DFT results

Task: estimate the HISS result for an Al dangling bond backed by three N, with the Al replaced by Si, near the Si₃N₄/polar Al₀.₂₅Ga₀.₇₅N interfaces (0.7 Å into Al₀.₂₅Ga₀.₇₅N from its metal-face (0001) plane, which forms interface 1 with Si₃N₄) (remark: one site in one model; the defect moves or rebonds away from this site; a hybrid's energy for a metal is a doubtful reference; not checked against measurements).
Answer: passivation reaction energy (negative if exothermic) exchanging atoms with Si and fcc Al (Fermi level at mid-gap of Al0.25Ga0.75N) 1.31 eV